When an unsupported (100) nanosheet comprising 6 cationic layers of orthorhombic Pca21-HfO2 (polar c axis, bare surfaces) is calculated with HSE06 on r2SCAN+rVV10 geometries (remark: not checked against measurements), the E_surf (mean of both faces) is 1.52 J/m^2, the E − E(bulk monoclinic P21/c) is 473.2 meV per cation, the total energy of the corresponding bulk phase relative to the bulk m-phase (P21/c) is 72.4 meV per cation and the abs. face-to-face vacuum-level offset is 0.00 eV.
When a free-standing (110) film of 6 cation layers cut from tetragonal (P42/nmc) ZrO2 (indexed on a 3.6 × 3.6 × 5.2 Å cell, at -1.5% biaxial strain, bare) is calculated with LDA on r2SCAN+rVV10 geometries (remark: not checked against measurements; it may have no barrier to the lower form; only metastable), the E_surf (mean of both faces, relative to the equally strained crystal) is 2.08 J/m^2, the formation energy from unstrained monoclinic (P21/c) bulk is 594.9 meV per cation and the abs. face-to-face vacuum-level offset is 0.01 eV.
We ran PBEsol on r2SCAN+rVV10 geometries on an unsupported (011) nanosheet comprising 8 cationic layers of orthorhombic Pca21-Hf0.5Zr0.5O2 (c-axis polarization, alternating hafnium and zirconium planes, uptake of 4 H2O per face, negative face gaining 1 H⁺ from the positive face, both per 37 Å² cell) (remark: not checked against measurements) and found that its E_surf (mean of both faces, relative to the crystal and free H2O at 0 K) is -0.58 J/m^2, its energy above the monoclinic bulk (space group P21/c), with H2O referenced to the free molecule at 0 K is -115.0 meV per cation and its total energy of the corresponding bulk phase relative to the bulk m-phase (P21/c) is 55.2 meV per cation.